According to transition-state theory on rev-vdW-DF2//r2SCAN+rVV10, the reaction RuO4 → RuO4* (between the inhibitors) at a full inhibitor layer of acetylacetone (enol) (bound by Hacac → C5H7O2* + ½ H2; 3.4 per nm²) on clean TiN (100) facet (A = 1.78 nm², P = 10 Pa) (remark: not checked against measurements; each molecule is taken to wait as the bound ion; from a constrained structure, not a true saddle; its electronic state is in doubt; the adsorbed precursor is ionized, so this holds only at about one per cell; the top may be a constrained point on the way into the layer; with estimated vibrations) has an Arrhenius activation energy of the surface reaction starting from the adsorbed state at 250 °C of 1.14 eV and a log10[k(250 °C)/s⁻¹] for the adsorbed precursor state reacting of 1.1.
At the transition-state theory on HSE06-D3(BJ)//r2SCAN+rVV10 level, the reaction O-H* + butanal → O-(butanal·H)* on Cu2O(100) with 5.6 bridging OH/nm² (model of native copper oxide) (A = 1.43 nm², P = 10 Pa) (remark: r2SCAN+rVV10 missed its lab check on sticking probabilities) shows an Arrhenius activation energy of the surface reaction starting from the adsorbed state at 250 °C of 1.41 eV, a log10[k(250 °C)/s⁻¹] for the adsorbed precursor state reacting of -1.7, a lg(k_rev/s⁻¹), T = 250 °C of -2.7 and a log10 of the gross forward rate per site in s⁻¹ at 250 °C, not corrected for the reverse reaction of -7.9.
According to transition-state theory on r2SCAN+rVV10, the reaction Hf(NMe2)4 → C8H23HfN4* + H* (by C-H scission; Hf(NMe2)4 = tetrakis(dimethylamido)hafnium) at a full inhibitor layer of HCOOH (bound by HCOOH → CHO2* + ½ H2; 7.6 per nm²) on bare Ru(0001) surface (A = 1.57 nm², P = 10 Pa) (remark: not checked against measurements; the inhibitors move aside, over an unknown barrier; with estimated vibrations) has an Arrhenius activation energy of the surface reaction starting from the adsorbed state at 250 °C of 0.89 eV, a base-10 logarithm of the Arrhenius A factor for reaction from the adsorbed precursor state in s⁻¹ at 250 °C of 8.6, a log10[k(250 °C)/s⁻¹] for the adsorbed precursor state reacting of 0.0, a lg(k_rev/s⁻¹), T = 250 °C of 5.6 and a decadic logarithm of the reaction probability per incident molecule at 250 °C of -10.7.
At the transition-state theory on r2SCAN+rVV10 level, the reaction [C4H12NSi]* + Ru(dmbd)(CO)3 → [C4H12NSi]Ru(dmbd)(CO)2* + CO (Ru(dmbd)(CO)3 = tricarbonyl(2,3-dimethylbutadiene)ruthenium) at a full inhibitor layer of bis(dimethylamino)dimethylsilane (bound by SiMe2(NMe2)2 + H* → SiC4H12N* + C2H7N; 0.7 per nm²) on methyl-terminated amorphous SiO2 with residual OH (2.8 Si-CH3 and 1.4 OH per nm²), a model of SiOCH (A = 1.45 nm², P = 10 Pa) (remark: not checked against measurements; an unconfirmed saddle; one patch of a glass that a learned potential made; the slab may have a lower form; with estimated vibrations) shows an Arrhenius activation energy of the surface reaction starting from the adsorbed state at 250 °C of 1.73 eV, a base-10 logarithm of the Arrhenius A factor for reaction from the adsorbed precursor state in s⁻¹ at 250 °C of 11.9, a log10[k(250 °C)/s⁻¹] for the adsorbed precursor state reacting of -4.8, a lg(k_rev/s⁻¹), T = 250 °C of 8.2 and a decadic logarithm of the reaction probability per incident molecule at 250 °C of -18.4.
At the transition-state theory on rev-vdW-DF2//r2SCAN+rVV10 level, the reaction Zr(NMe2)4 → C8H23N4Zr* + H* (by C-H scission; Zr(NMe2)4 = tetrakis(dimethylamido)zirconium) at a full inhibitor layer of acetylacetone (enol) (bound by Hacac → C5H7O2* + ½ H2; 2.7 per nm²), less one molecule per cell, on bare W(110) surface (A = 1.48 nm², P = 10 Pa) (remark: not checked against measurements; with estimated vibrations) shows an Arrhenius activation energy of the surface reaction starting from the adsorbed state at 250 °C of 0.26 eV, a log10[k(250 °C)/s⁻¹] for the adsorbed precursor state reacting of 10.6, a lg(k_rev/s⁻¹), T = 250 °C of 3.2 and a decadic logarithm of the reaction probability per incident molecule at 250 °C of -7.1.
According to transition-state theory on rev-vdW-DF2//r2SCAN+rVV10, the reaction RuO4 → RuO3* + O* at a full inhibitor layer of ethanol (bound by EtOH → C2H5O* + ½ H2; 4.7 per nm²), less one molecule per cell, on bare Cu(111) surface (A = 1.48 nm², P = 10 Pa) (remark: not checked against measurements; an unconfirmed saddle; its electronic state is in doubt; the inhibitors move aside, over an unknown barrier; with estimated vibrations) has an Arrhenius activation energy of the surface reaction starting from the adsorbed state at 250 °C of 0.57 eV, a log10[k(250 °C)/s⁻¹] for the adsorbed precursor state reacting of 7.7, a lg(k_rev/s⁻¹), T = 250 °C of 9.7 and a log10 of the gross forward rate per site in s⁻¹ at 250 °C, not corrected for the reverse reaction of 4.3.
At the transition-state theory on ωB97M-V//r2SCAN+rVV10 level, the reaction O-H* + WCl5 → O-WCl4* + HCl on amorphous HfO2 with 6.7 OH per nm² (1.19 nm² cell, gas at 10 Pa) (remark: r2SCAN+rVV10 missed its lab check on sticking probabilities; a higher saddle may lie on the way; includes a rearrangement of the surface; one patch of a glass that a learned potential made; other bonds change too; the saddle may be that of another motion; with estimated vibrations) shows an Arrhenius activation energy of the surface reaction starting from the adsorbed state at 250 °C of 0.89 eV and a log10[k(250 °C)/s⁻¹] for the adsorbed precursor state reacting of 3.4.
At the transition-state theory on HSE06-D3(BJ)//r2SCAN+rVV10 level, the reaction [C8H17S]* + MoCl5 → Cl* + [C8H17S]MoCl4 at a full inhibitor layer of 1-octanethiol (bound by OctSH + OH* → C8H17S* + H2O; 4.5 per nm²), less one molecule per cell, on amorphous Al2O3 surface bearing 7.2 OH groups per nm² (A = 1.11 nm², P = 10 Pa) (remark: not checked against measurements; from a constrained structure, not a true saddle; one patch of a glass that a learned potential made; the slab has a lower form; the true top may be higher; with estimated vibrations) shows an Arrhenius activation energy of the surface reaction starting from the adsorbed state at 400 °C of 0.68 eV, a log10[k(400 °C)/s⁻¹] for the adsorbed precursor state reacting of 8.1 and a decadic logarithm of the reaction probability per incident molecule at 400 °C of -0.3.
According to transition-state theory on HSE06-D3(BJ)//r2SCAN+rVV10, the reaction N-H* + HfCpCl3 → N-Hf(C5H5)Cl2* + HCl (HfCpCl3 = trichloro(cyclopentadienyl)hafnium) on NH2/NH-terminated amorphous Si3N4 (4.3 NH2/nm², 4.3 NH/nm²) (A = 1.16 nm², P = 10 Pa) (remark: r2SCAN+rVV10 missed its lab check on sticking probabilities; its edge-sharing tetrahedra may be unusually reactive; one patch of a glass that a learned potential made; the slab has a lower form) has an Arrhenius activation energy of the surface reaction starting from the adsorbed state at 250 °C of 0.72 eV, a log10[k(250 °C)/s⁻¹] for the adsorbed precursor state reacting of 5.2 and a decadic logarithm of the reaction probability per incident molecule at 250 °C of -0.1.